Computed values

monoclinic BaAl$_2$ZrO$_6$ (P2$_1$/c, monoclinic) (under an applied pressure of 2.5 GPa) was studied in rev-vdW-DF2, where its theoretical band gap equals 4.03 eV.
As measured, unstrained Co2B (I4/mcm) has a band gap of 0 eV (a metal, no gap). tetragonal Co$_2$B (I4/mcm, tetragonal) (uniaxial ε_[110] = +1%, ε$_⊥$ = 0) was studied in r2SCAN, where its theoretical band gap equals 0.00 eV.
When MgCu2SnS4 (I-42m) is measured, the band gap is 1.6 eV. Within PBEsol0, tetragonal MgCu$_2$SnS$_4$ (I-42m, tetragonal) is found to have a theoretical band gap of 2.11 eV.
Within PBEsol, cubic PtAg$_7$ (Fm-3m, cubic) is found to have a theoretical band gap of 0.00 eV.
rhombohedral KLa$_2$NbO$_6$ (R3, rhombohedral) was studied in HSE06, where its theoretical band gap equals 5.39 eV.
Within HSE06, hexagonal Pb$_3$Si$_3$N$_8$ (P-6, hexagonal) (-1.6% (0001) biaxial strain) is found to have a theoretical band gap of 1.45 eV.
cubic NaAg$_3$HfTe$_4$ (P-43m, cubic) (uniaxial ε_[001] = +2.4%, ε$_⊥$ = 0) was studied in LDA, where its theoretical band gap equals 1.40 eV.
monoclinic In$_2$AlSb$_3$ (C2/m, monoclinic) was studied in v2-sregTM, where its theoretical band gap equals 0.00 eV.
Ca2LaInS4 (P2/m) (+1.2% biaxial strain in the (001) plane) was studied in r2SCAN0, where its theoretical band gap equals 1.28 eV.
cubic CsNa$_2$As (Fm-3m, cubic) was studied in HSE06, where its theoretical band gap equals 1.19 eV.
MgHg3SeSTe2 (Cm) was studied in HSE06, where its theoretical band gap equals 0.55 eV.
monoclinic C$_6$H$_8$N$_8$O$_8$ (C2/m, monoclinic) was studied in HSE06+D3, where its theoretical band gap equals 1.82 eV.
triclinic C$_{12}$H$_{14}$Cl$_2$N$_2$O$_8$ (P-1, triclinic) (under an applied pressure of 1.5 GPa) was studied in HISS, where its theoretical band gap equals 5.25 eV.
hexagonal NdAuAl (P-62m, hexagonal) was studied in WC, where its theoretical band gap equals 0.00 eV.
Within SCAN+rVV10, AgCrTeF2 (P4/mmm) (spins parallel) is found to have a theoretical band gap of 0.00 eV.
Within HSE06, monoclinic Ge$_2$TiSe$_2$Te$_2$ (C2/m, monoclinic) (lattice parameters set to Ge$_2$SnSe$_2$Te$_2$ values) (remark: doubtful: a control may not isolate what it is meant to, or may not be quite as described) is found to have a theoretical band gap of 0.52 eV.